Computed values

- SiCl4 on an otherwise clean Ru(0001) surface, coverage 0.99 per nm², intact: rev-vdW-DF2 (remark: at best metastable, as a reacted form is lower in r2SCAN+rVV10) shortest bond from adsorbate Cl to surface Ru 2.64 Å
- amorphous Ga-Zn oxide (Ga:Zn = 1:1), 10 non-hydroxyl O atoms (those within 4 Å of the defect) at interstitial H (charge -1; as a hydroxyl; nearest metals Zn at 2.3 Å, Ga at 2.3 Å, Ga at 2.5 Å, Ga at 3.2 Å and Zn at 3.3 Å): r2SCAN meta-GGA (remark: not checked against measurements; a learned potential made the glass; it may ionize in a larger cell; metals trap two of the electrons, and in HSE06 such forms are almost never as stable as charge +1; includes a lasting rearrangement of the glass; without the cell's charged background, about 0.2 eV higher per unit of positive charge) average initial-state O 1s core-level binding energy shift relative to the same atoms in the defect-free structure -0.10 eV
- KTaO3 with the perovskite structure, (001) film at 0% biaxial strain, space group Pm-3m: r²SCAN+rVV10 (remark: not checked against measurements) deformation energy vs. the unstressed lattice 0.0 meV per formula unit, average biaxial stress (+ tensile, − compressive) 0.0 GPa
- gaseous OsF3⁺, triplet, cation of: osmium trifluoride: ωB97X-D3(BJ) ω_1 (harmonic, 6 modes in ascending order) 159 cm-1, ω_2 (harmonic, 6 modes in ascending order) 183 cm-1, ω_3 (harmonic, 6 modes in ascending order) 185 cm-1, ω_4 (harmonic, 6 modes in ascending order) 817 cm-1, ω_5 (harmonic, 6 modes in ascending order) 818 cm-1, ω_6 (harmonic, 6 modes in ascending order) 826 cm-1
- fluorite-type CoSi2 [Fm-3m]: r2SCAN meta-GGA (remark: not checked against measurements) Co-s fraction of the projected DOS at the Fermi energy 1 %, Co-p fraction of the projected DOS at the Fermi energy 7 %, Co d-orbital share of the PDOS at E_F 44 %, Si-s fraction of the projected DOS at the Fermi energy 4 %, Si-p fraction of the projected DOS at the Fermi energy 43 %, Si d-orbital share of the PDOS at E_F 2 %
- SiO2/Si(001), mean line of the regular O atoms inside the amorphous SiO2 in a stack: r²SCAN ΔSCF on HSE06 geometries (remark: one small model of the interface) Si-VBM-referenced O 1s binding energy E_b with single-line calibration to experiment 532.63 eV
- neutral K atom interacting with a neutral Sc atom in vacuum, lowest electronic state found, head-on collision, by centre-of-mass energy: scalar-relativistic r²SCAN (remark: not checked against measurements) distance of closest approach r_0 at E = 1 eV 2.246 Å, distance of closest approach r_0 at E = 3 eV 1.949 Å, distance of closest approach r_0 at E = 10 eV 1.612 Å, distance of closest approach r_0 at E = 30 eV 1.303 Å, distance of closest approach r_0 at E = 100 eV 0.965 Å, distance of closest approach r_0 at E = 300 eV 0.721 Å
- amorphous Al2O3 with 7.2 OH per nm², reaction O-[C4H12NSi]* + AlMe3 → O-AlMe2* + [C4H12NSi]Me (AlMe3 = trimethylaluminium) at a full inhibitor layer of bis(dimethylamino)dimethylsilane (bound by SiMe2(NMe2)2 + H* → SiC4H12N* + C2H7N; 1.8 per nm²), 1.11 nm² cell: HSE06-D3(BJ)//r²SCAN+rVV10 (remark: not checked against measurements; from a constrained structure, not a true saddle; one patch of a glass that a learned potential made; the slab has a lower form) apparent activation energy relative to the separated reactants 0.34 eV, E_a from the adsorbed state 2.03 eV
- an isolated pair of neutral H and Cr atoms, lowest electronic state found, relative to the separate atoms: scalar-relativistic CCSD(T) (remark: not checked against measurements; less sure, as one determinant describes the pair poorly) interaction energy ΔE_int at 0.1 Å 1840.6 eV, interaction energy ΔE_int at 0.125 Å 1303.3 eV
- orthorhombic RhScGe [Pnma, orthorhombic], r2SCAN structure, axes b < a < c: DFT (PBEsol) Fermi velocity averaged over the Fermi surface 3.55 ×10⁵ m/s
- hexagonal molybdenum phosphide [P-6m2, hexagonal], isolated [2-1-10] nanowire with a diameter of 0.48 nm, made, 4 atoms per repeat, as Mo2P2, 300 K, current along the wire: PBEsol on rescaled r²SCAN geometries (remark: not checked against measurements) conductance in the ballistic limit 2.09 G₀, area-normalized ballistic conductance 0.920 ×10¹⁵ S/m², area-normalized ballistic conductance relative to bulk 1.46, fraction of bulk conductivity at the same constant scattering time 0.584
- a-HfO2 (6.7 OH/nm²), reaction OH* + SiMe3(NHSiMe3) → hmds* + H2O (SiMe3(NHSiMe3) = hexamethyldisilazane), 1.19 nm² cell, gas at 10 Pa: transition-state theory on optB88-vdW//r²SCAN+rVV10 (remark: r2SCAN+rVV10 missed its lab check on sticking probabilities; one patch of a glass that a learned potential made; with estimated vibrations) log10 of the first-order rate constant for reaction of the adsorbed species, in s⁻¹, at 250 °C 1.2
- 4H-silicon carbide, S_C defect, in its lowest form at each charge: HSE06 hybrid DFT (remark: not checked against measurements) (+/2+) double donor level above the valence band 2.51 eV, ∂(ε(+2/+1) − E_VBM)/∂P 4 meV/GPa, pressure coefficient of E_C − ε(+2/+1) -1 meV/GPa
- Cl_S substitutional impurity in unsupported Janus monolayer WSSe with 2H structure: dielectric-dependent range-separated hybrid r²SCAN (remark: such values missed their lab check) (0/+) donor level above the valence band 1.78 eV, (0/+) donor level below the conduction band 0.98 eV, ε(+1/0) vs. vacuum -4.33 eV, (-/0) acceptor level above the valence band 2.61 eV, (-/0) acceptor level below the conduction band 0.15 eV, ε(0/-1) vs. vacuum -3.51 eV
- gas-phase dissociation ZnMe(dmae) → Zn(dmae) + CH3, dmae: 2-dimethylaminoethoxo: B2GP-PLYP-D3(BJ)//ωB97X-D3(BJ) (remark: not checked against measurements) D_0 3.12 eV
- beta-silicon nitride [P6_3/m, hexagonal], Ta_i defect, charge +3, spin 1, about S6 symmetry, nucleus: Si with 4 N at 1.69 to 1.78 Å, 2.86 Å from the atom with the most spin, mean of 6 alike: DD-PBE0 on HSE06 geometries (remark: the isotropic part lacks core polarization) ²⁹Si isotropic hf coupling (A_xx + A_yy + A_zz)/3 -3.95 MHz, anisotropic ²⁹Si hyperfine constant b (A∥ = a + 2b) -0.45 MHz
- amorphous mixed oxide of indium, gallium and zinc in the atomic proportions 5:1:6, hydroxyl's H at interstitial H (charge -1; with two electrons trapped on metals): LAK on r²SCAN geometries (remark: such values missed their lab check, which had only other elements; a learned potential made the glass; most sites may ionize in a larger cell; some sites aren't minima in HSE06; most sites include a lasting rearrangement of the glass; most sites are probably less stable than at charge +1) ²H nuclear quadrupole coupling constant C_Q (mean absolute value, 16 sites) 0.239 MHz, min abs(C_Q) for ²H over 16 sites 0.149 MHz, maximum magnitude of the ²H quadrupolar coupling constant C_Q over 16 sites 0.291 MHz, ²H C_Q magnitude std. dev. (1σ, 16 sites) 0.044 MHz, avg. absolute ²H QCC (C_Q, 4 sites, attached O bonded to 2 In + 1 Zn) 0.247 MHz, avg. absolute ²H QCC (C_Q, 5 sites, attached O bonded to 1 In + 1 Zn) 0.234 MHz
- a-InGaZnO4 (cooling rate 270 K/ps), O atom (bonded to 3 In and 1 Zn; 2.64 Å from the defect) at interstitial H (charge -1; as H on metal; nearest metals In at 1.8 Å, Zn at 2.1 Å, In at 2.8 Å, Ga at 3.1 Å and Zn at 3.3 Å): r2SCAN meta-GGA (remark: not checked against measurements; a learned potential made the glass; usually not the lowest form at this charge; includes a lasting rearrangement of the glass; without the cell's charged background, about 0.2 eV higher per unit of positive charge; with the core hole its sign may differ) O 1s BE shift (initial state only) vs. mean O BE of the defect-free film -0.40 eV, initial-state ΔBE(O 1s) vs. the same atom without the defect -0.20 eV
- amorphous mixed oxide of indium, gallium and zinc in the atomic proportions 2:1:2, O atom (bonded to 2 In and 1 Ga; to 2 In, 1 Ga and 1 Zn without the defect; 2.26 Å from the defect) at an O vacancy holding two H (charge +2; as one H on metal and a hydroxyl; the missing O was bonded to 2 In, 1 Ga and 1 Zn; nearest metals Zn at 1.9 Å, In at 2.2 Å, Ga at 2.4 Å, In at 2.6 Å and Zn at 3.2 Å): HSE06 on r²SCAN geometries (remark: such values missed their lab check; a learned potential made the glass) NQCC C_Q for ¹⁷O 5.01 MHz
- the gas-phase addition RuO4 + HCHO → RuO2(HCOO)(OH): PW6B95-D3(BJ)//ωB97X-D3(BJ) (remark: not checked against measurements; spin-contaminated; part of the path wasn't followed, so the barrier may be higher) ΔH‡ (298 K, singlet path, vs. separated reactants) 35.8 kJ/mol
- α-gallium nitride, Re_Ga defect, net spin 0 μB at charge +4 and 1 μB at charge +3: HISS (remark: an unsure charge correction; such barriers missed their lab check, and real ones can be far lower) ΔE_b for hole capture, q = +3 (classical, from potential energy curves along the configuration coordinate) 0.04 eV, Marcus-theory energy barrier to hole capture, initial charge +3 0.04 eV
- gas-phase reaction Si(CH3)3(NHSi(CH3)3) + cyclo[OSiH2OSiH2OSiH2] → Si(CH3)3(NHSiH2OSiH2OSiH2OSi(CH3)3), second reactant: a molecular model of a siloxane ring of three Si; surface modeled: silica: r²SCAN-D4//ωB97X-D3(BJ) (remark: not checked against measurements) ΔH‡ (298 K, singlet path, vs. separated reactants) 105.0 kJ/mol
- CH3CH2CHC/TiSi(210) adsorption system (Si-terminated surface, crystal axes chosen so that b < c < a): r²SCAN+rVV10//rev-vdW-DF2 (remark: the same calculation in rev-vdW-DF2 missed its lab check) formation energy (reference species: CH4(g), H2(g)) 3.71 eV
- Be-doped zincblende GaN (12.5% cation substitution) with charge-compensating vacancies on 4.17% of the N sites, stress-free, one quasi-random Ga42Be6N46 cell: DFT-LDA (remark: the same calculation in HSE06 missed its lab check) calculated band gap E_g (counting any defect levels) 1.19 eV